DFT results

Cu₂InAlSe₄ (space group I4̄, #82), uniaxial ε_[100] = +3%, ε_⊥ = 0
functional: GGA-PBE
remark: doubtful: it includes the strain energy of another functional's geometry
energy relative to the unstrained cell: -8.457 meV/atom

CuNi₄FeS₈ (space group F4̄3m, #216), -1% [111] uniaxial strain
functional: PET-OMAD-S (machine-learned potential)
volume: 14.4 Å³/atom

GeSi5 (space group P3m1), +2.25% biaxial strain in the (0001) plane, other dimensions held
functional: GFN1-xTB (tight binding)
lowest optical phonon at the zone centre (negative if imaginary): 74.87 cm⁻¹

Sr₂ZrTiO₆ (space group P4/mmm, #123), at 5 GPa
functional: r²SCAN
calculated band gap: 2.81 eV

BaCoSnTe4 (space group I-4)
functional: GGA-PBE
remark: doubtful
density of states within about 0.2 eV of the Fermi level: 0.112 states/eV per atom
spin polarisation near the Fermi level: -45.05 %

SiGe (space group R3m)
functional: rVV10
volume: 22.1 Å³/atom

ZrTi₃Si₄ (space group Pm, #6)
functional: MACE-MPA-0 (machine-learned potential)
shear modulus (Hill average): 87.17 GPa
Young's modulus (Hill average): 217.6 GPa

Ge₂SSe (space group R3̄m, #166)
functional: LDA
bulk modulus: 73 GPa

Li₂MnCoP₂ (space group P4̄m2, #115), (001)-plane biaxial strain: -1%
functional: MACE-MPA-0 (machine-learned potential)
remark: without LO-TO splitting
highest zone-center phonon: 354 cm-1

Zr2VRu3Si3 (space group Amm2)
functional: GGA-PBE
longest distance from V to its first shell of neighbours: 3.036 Å

beta-Si3N4 (space group P63/m), +1.2% uniaxial strain along [1-100]
functional: GGA-PBE
hole mass (harmonic mean over directions): 1.059 m_e
energy relative to the unstrained cell: 1.479 meV/atom
uniaxial stress, positive in tension: 3.795 GPa

KLaTi₂O₆ (space group I4̄2m, #121), (001)-plane biaxial strain: +0.8%
functional: PET-OMat-S (machine-learned potential)
energy relative to the unstrained cell: 1.425 meV/atom
mean in-plane stress, positive in tension: 2.323 GPa